gaseous WO2I2 was studied in ωB97X-D3(BJ), where its μ_tot equals 2.46 D.

Within r²SCAN+rVV10, one Ca atom on a free-standing 1H-MoS₂ sheet missing one complete MoS_6 trigonal prism (where it lands) is found to have a d_min(Ca–S) of 3.21 angstrom.

Within ωB97X-D3(BJ), gaseous SbMe2(NiPr2) (name: (diisopropylamido)dimethylantimony) is found to have a Sb Hirshfeld charge of 0.33 e, a Hirshfeld charge per methyl ligand of -0.10 e and a net Hirshfeld charge on the diisopropylamido (NiPr₂) ligand of -0.14 e.

An ordered monolayer of the thiol C10H5F17S (R-SH → RS* + H*, R = 1H,1H,2H,2H-perfluorodecyl, H* on a surface anion) on bare β-Ga2O3(010) (1.46 molecules per nm², 1 per cell) was studied in BEEF-vdW on rev-vdW-DF2 geometries (remark: not checked against measurements; the uncoated surface has a lower, rebuilt form), where its monolayer formation energy per molecule from the uncoated substrate and the vapor (negative values favorable) equals -3.18 eV.

A C atom (bonded to 3 Si at 1.84 to 1.85 Å; 2.3 Å from the defect's centre; 2.2 Å into the 4H-SiC from the interface) at a Si vacancy with added 2 H (charge -1; spin moment 1 μB; 2.1 Å into the 4H-SiC from the interface) in a stack of SiO₂/4H-SiC(112̄0) was studied in PBEsol ΔSCF on HSE06 geometries (remark: atoms' shifts narrowly missed their lab check; one small model of the interface; the mean of any spin-split line; includes a move of the unpaired electrons, which photoemission may not show), where its C 1s XPS chemical shift from the mean binding energy in the defect-free 4H-SiC interior equals -1.59 eV.

the reaction Mo(CH2CHCH2)Cp(CO)2* → Mo(CH2CHCH2)Cp(CO)* + CO* on Mo(321) precovered with 1.8 CH2CHCH2 per nm² (1.67 nm² cell) was studied in rev-vdW-DF2 (remark: the layer rearranges into a higher form than its reference, and a lower one may exist; the search may have missed a lower arrangement of the layer), where its Mo-C bond length in the transition state (breaking bond) equals 3.22 angstrom, its ν‡ (magnitude of the imaginary frequency, fixed slab) equals 120 cm⁻¹, its net Bader charge on the adsorbate in the activated complex equals -3.13 e and its ZPVE correction to the forward barrier height equals 0.00 eV.

the gas-phase dissociative ionization e⁻ + V(NtBu)H3 → V(NtBu)H2 + H⁺ + 2 e⁻ was studied in ωB97M-V//ωB97X-D3(BJ) (remark: not checked against measurements; unsure, as CCSD(T) disagrees), where its thermochemical threshold at 0 K equals 15.66 eV.

Within DFT-r2SCAN, an O atom (bonded to 1 Ga and 3 Zn; to 1 Ga and 2 Zn without the defect; 2.87 Å from the defect) at interstitial H (charge -1; as H on metal; nearest metals Ga at 1.6 Å, Zn at 1.8 Å, Ga at 2.9 Å, Ga at 3.2 Å and Zn at 3.2 Å) in amorphous oxide of Ga and Zn in the atomic ratio 2:1 (remark: not checked against measurements; a learned potential made the glass; usually not the lowest form at this charge; without the cell's charged background, about 0.2 eV higher per unit of positive charge; with the core hole its sign may differ) is found to have an initial-state O 1s core-level binding energy shift relative to the O average in the defect-free film of -0.33 eV and an O 1s binding energy shift in the initial-state approximation, relative to the same atom without the defect of 0.20 eV.

Within PBEsol on HSE06 geometries, Tc_Al in wurtzite AlN (charge -1, spin 5/2, about C3v symmetry, nucleus: Al with 4 N at 1.89 Å, 5.05 Å from the atom with the most spin) is found to have an e²qQ/h of ²⁷Al of 0.72 MHz and a spin density integrated over the atom's Voronoi cell of 0.006 electrons.

the elementary step AlH(CH₃)₂* → AlH(CH₃)* + CH₃* over the Al termination of Al₃Ta(110) in the presence of preadsorbed bromine (7.2 atoms/nm²) (1.4 nm² cell) was studied in harmonic transition-state theory on r²SCAN+rVV10//rev-vdW-DF2 (remark: the same calculation in rev-vdW-DF2 missed its lab check on clean surfaces' barriers; the layer has a lower arrangement that the search missed; the surface itself rearranges; counts from the reactant's rearranged layer; the top may be too high, as its layer is in a higher form than the reactant's; may include a further rebuilding of the surface; any barrier to entering the layer is left out), where its log10 of the probability of reaction per impinging gas molecule at 300 °C, provided the layer does not block it equals -0.1.

Within ωB97M-V//ωB97X-D3(BJ), the reactant complex of the gas-phase protolysis Cu(dmap)2 + (CH3)2NNH2 → Cu(CH3N(CH3)NH)(dmap) + Hdmap (doublet; Hdmap: 1-dimethylamino-2-propanol, dmap: 1-dimethylamino-2-propoxide) (remark: not checked against measurements) is found to have an enthalpy relative to the separated reactants at 298 K of -53.2 kJ/mol.

Within r²SCAN+rVV10, an F atom (in C4F2; bonded to C; F-C 1.35 Å) of reacted hexafluorobutadiene (split into 4 × F (on Ta) and C4F2 (on Ta)) on pristine tantalum (110) substrate (coverage 0.81 per nm²) (remark: other products may be lower) is found to have a vertical distance above the highest heavy atom of the adsorbate-free surface of 3.2 angstrom.

Within ωB97M-V/C-PCM//B3LYP-D4, the aqueous cleavage of the Si-O bond of Si(OH)2F-OH by two HF (3 further explicit waters, etchant at 1 mol/L, its parts already together, associative path) (remark: this method missed its lab check; the change with temperature is unreliable) is found to have a base-10 logarithm of the per-bond Eyring rate in s⁻¹ at 80 °C and a pre-associated etchant concentration of 1 mol L⁻¹ of 3.5.

Within LAK on r²SCAN geometries, an O atom (bonded to 1 Ga and 3 Zn; to 3 Zn without the defect; 2.62 Å from the defect) at interstitial H (charge -1; as a hydroxyl; nearest metals Zn at 2.5 Å, Ga at 2.5 Å, Zn at 2.5 Å, Ga at 2.7 Å and Zn at 3.0 Å) in amorphous In-Ga-Zn oxide (In:Ga:Zn = 1:3:6) (remark: such values missed their lab check; a learned potential made the glass; metals trap two of the electrons, and in HSE06 such forms are almost never as stable as charge +1; includes a lasting rearrangement of the glass; the sign means little, as η is near 1) is found to have a ¹⁷O NMR quadrupolar coupling parameter C_Q of -2.57 MHz.

the aqueous cleavage of the Si-O bond of SiF3-OAl(OH)3⁻ (a cluster model of a silicate of Al) by HF with H3O⁺ (3 further explicit waters, etchant at 1 mol/L, its parts already together, associative path) was studied in ωB97M-V/C-PCM//B3LYP-D4 (remark: this method missed its lab check; includes the metal's uptake of water; the metal may hold too few waters; forms with a further bridge, which can be much lower, were left out), where its relative Gibbs energy of intermediate 3 (adduct, 25 °C, separated reactants = 0) equals -61.5 kJ/mol, its Gibbs free energy of the fourth intermediate (adduct) relative to the separated reactants at 25 °C equals -80.2 kJ/mol, its G_rel of the 5th TS (Si-O bond scission, T = 25 °C, referenced to separated reactants) equals -40.7 kJ/mol and its G(product complex) − G(separated reactants) at 25 °C equals -40.5 kJ/mol.

Within rev-vdW-DF2, the band of the antisymmetric C-H stretch of CH3 bonded to two Al (the lower in wavenumber of 2 such; one mode per cell) at the reacting site after the step O-SiMe3* + Al2Me6 → O-Al2Me5* + SiMe4 (earlier: SiMe3(NMe2) binds at O-H and loses NMe2 as HNMe2) on α-cristobalite SiO2(101) with 4.9 single silanols per nm² (1.6 nm² cell) (remark: such values missed their lab check in r2SCAN+rVV10; the product may have lower forms) is found to have a wave number (harmonic) of 3013 cm⁻¹.

the product complex of the gas-phase oxygen transfer WCp2 + N2O → WOCp2 + N2 (triplet) was studied in ωB97X-D3(BJ), where its r_N–O (bond cleaved in the reaction) equals 3.48 angstrom, its Mayer bond order of the reaction's scissile N–O bond equals 0.00, its separation of the tungsten and oxygen atoms between which the reaction forms a bond equals 1.71 angstrom and its W-O Mayer bond order (bond formed by the reaction) equals 2.13.

the surface reaction Al(CH₃)Cl* → Al(CH₃)* + Cl* over θ-CuAl₂(101) (Al/Cu termination) was studied in harmonic transition-state theory on RPBE//rev-vdW-DF2, where its log10(k1/s⁻¹), forward step, T = 200 °C equals 9.0, its log10(k1/s⁻¹), forward step, T = 300 °C equals 9.5, its log10(k1/s⁻¹), forward step, T = 400 °C equals 9.8 and its log10 kb (s⁻¹ per site, unit coverages) at 300 °C equals 8.7.

A C atom (bonded to H, O and 2 C) of intact adsorbed AlMe2(OiPr) on β-Si₃N₄ (0001) with surface densities of 6.0 nm⁻² for OH and 6.0 nm⁻² for NH (coverage 0.67 per nm²) was studied in HSE06 ΔSCF on r²SCAN+rVV10 geometries (remark: not checked against measurements; the surface is metastable, as it has a lower form), where its C 1s XPS chemical shift vs. C bonded to H, O and 2 C in gaseous dimethylaluminium isopropoxide equals -0.18 eV.

The reaction Si-O + NH3 → Si-NH2 + H-O of one molecule with one Si-O bond in amorphous HfSiO₄ network (at one 1.59 Å bond picked as typical, with the attacked Si bonded to 4 O, and the leaving O to 1 Si and 1 Hf at an angle of 157° to the bond) was studied in r²SCAN on r²SCAN+rVV10 geometries (remark: barely checked against measurements; a learned potential made the glass; other bonds change too; probably about 0.2 eV too low, to judge by coupled cluster on molecules; the search is unsure in glasses with a metal; includes the molecule's move from another atom, where it may react more easily; the attacked bond doesn't fully break; a higher saddle may lie on the way), where its activation barrier ΔE‡ referenced to the molecule's most stable precursor state at the bond equals 3.29 eV.

C on O's site next to Sc on Hf's site in HfO2 (Pca21) (charge 0, spin 1/2, on the O site with 3 Hf at a mean 2.10 Å, about C1 symmetry, nucleus: Hf with 6 O at 2.09 to 2.36 Å and 1 C at 2.21 Å, 2.21 Å from the atom with the most spin) was studied in r²SCAN on HSE06 geometries (remark: this charge is never the stable one; the electron may be partly the host's own), where its spin density integrated over the atom's Voronoi cell equals 0.045 electrons.

Sb_Ga in zinc-blende GaP (F4̄3m) (charge -1, spin 1/2, about C3v symmetry, nucleus: P with 4 Ga at 2.36 to 2.37 Å, 3.85 Å from the atom with the most spin, mean of 3 alike) was studied in r²SCAN on HSE06 geometries (remark: the isotropic part lacks core polarization), where its ³¹P Fermi contact hyperfine constant equals 54.5 MHz and its ³¹P anisotropic hyperfine coupling constant b (A∥ = a + 2b) equals 1.97 MHz.

the oxidation by aqueous HOCl of the Si–Si bond in silicon modeled as a Si(SiH₃)(OH)₂–SiH₃ cluster (3 further explicit waters, etchant at 1 mol/L, an alternative to the lowest path found, multistep oxidation) was studied in PBE0-D3(BJ)/SMD//B3LYP-D4 (remark: this method missed its lab check; only the oxidant's O transfer was searched, and its Cl transfer may be much faster), where its effective activation Gibbs energy at 25 °C (maximum rise above the lowest preceding minimum, reactants included) equals 73.7 kJ/mol.

the gas-phase oxidative addition Rh(EtCp) + SiH2Cl2 → RhH(SiHCl2)(EtCp) was studied in ωB97X-D3(BJ) (remark: a species has a lower, rearranged form; an atom bridges the metal and another atom in the product), where its net atomic charge of Rh in the product from Hirshfeld population analysis equals 0.18 e.

the aqueous-phase reaction in which the HO₂⁻ anion oxidizes the Si-H bond of a Si(SiH₃)₃-H cluster used to model silicon (6 further explicit waters, etchant at 1 mol/L, one-step oxidation) was studied in PBE0-D3(BJ)/SMD//B3LYP-D4 (remark: this method missed its lab check), where its Gibbs energy change ΔG for forming the prereaction complex from the separated reactants at 25 °C equals 21.9 kJ/mol, its Gibbs free energy of the transition state (Si–O and H–O formation, Si–H and O–O cleavage) relative to the separated reactants at 25 °C equals 88.8 kJ/mol and its G(product complex) − G(separated reactants) at 25 °C equals -396.6 kJ/mol.

Within PBEsol on HSE06 geometries, Al on Ti's site next to F on O's site in tetragonal SrTiO3 (I4/mcm) (charge +1, spin 1/2, on the O site with 4 Sr and 2 Ti at a mean 2.49 Å, about C1 symmetry, nucleus: Ti with 6 O at 1.85 to 2.18 Å, 2.18 Å from the atom with the most spin) (remark: some of the distortion may be the host's own) is found to have an isotropic HFCC of titanium-47 of 0.88 MHz, a ⁴⁷Ti anisotropic hyperfine coupling b (A∥ = a + 2b) of -0.18 MHz, an e²qQ/h of ⁴⁷Ti of 17.4 MHz and a spin density integrated over the atom's Voronoi cell of -0.008 electrons.

Ruᵢ in sapphire (Al₂O₃) (charge -1, spin 1/2, about C1 symmetry, nucleus: Al with 6 O at 1.80 to 1.99 Å, 4.55 Å from the atom with the most spin) was studied in DD-PBE0 on HSE06 geometries (remark: this charge is never the stable one; the isotropic part lacks core polarization), where its a_iso(²⁷Al) equals 31.0 MHz and its b(²⁷Al) = (A∥ − A_iso)/2 equals 1.75 MHz.

Within ωB97X-D3(BJ), the gas-phase protolysis Pt(MeCp)(CH3)3 + HBr → Pt(MeCp)(CH3)2Br + CH4 is found to have a singlet TS entropy with respect to the isolated reactants (step 1 of 2, 298 K, 1 bar) of -163.3 J/(mol K) and a ΔE_ZPE (separated reactants → transition state of singlet step 1 of 2) of 4.1 kJ/mol.

the reaction HCOOH* → CHOH* + O* on Ru(0001) precovered with 0.6 cymene per nm² (1.59 nm² cell, cymene: p-cymene) was studied in harmonic transition-state theory on r²SCAN+rVV10//rev-vdW-DF2 (remark: the same calculation in rev-vdW-DF2 missed its lab check on clean surfaces' barriers), where its log10(k1/s⁻¹), forward step, T = 200 °C equals 7.3, its log10(k1/s⁻¹), forward step, T = 300 °C equals 8.2 and its log10(k1/s⁻¹), forward step, T = 400 °C equals 8.8.

Within DFT-HSE06, Va_Ge–C_Ge in diamond-cubic Ge (Fd3̄m) (at the measured lattice, charge -1, spin 1/2, about Cs symmetry, nucleus: Ge with 4 Ge at 2.44 to 2.48 Å, 3.55 Å from the atom with the most spin, mean of 2 alike) (remark: sensitive to the k-mesh; rough, as it's sensitive to the k-mesh; the isotropic part lacks core polarization) is found to have a principal HFCC A(⁷³Ge), smallest in magnitude of -11.8 MHz, a ⁷³Ge A-tensor principal component (second largest in magnitude) of -12.1 MHz and a principal ⁷³Ge HFCC of greatest magnitude of -20.6 MHz.

Within PBEsol on HSE06 geometries, Va_O–N_O in tetragonal GeO₂ (charge 0, spin 1/2, about C2v symmetry, nucleus: Ge with 1 N at 1.88 Å and 5 O at 1.90 to 1.98 Å, 6.25 Å from the atom with the most spin) (remark: this charge is never the stable one) is found to have a nuclear quadrupole coupling constant CQ of ⁷³Ge of -13.3 MHz and a spin density integrated over the atom's Voronoi cell of 0.024 electrons.

Within rev-vdW-DF2, a bilayer of GaSe-type GaInS2 (S-In-Ga-S from the bottom) on ZrS2 in AbC AccA stacking (sites lettered from the bottom, anions in capitals, strained to a common lattice) (remark: not checked against measurements) is found to have a VBM relative to the vacuum level above of -6.217 eV and a CB edge position vs. top vacuum level of -5.087 eV.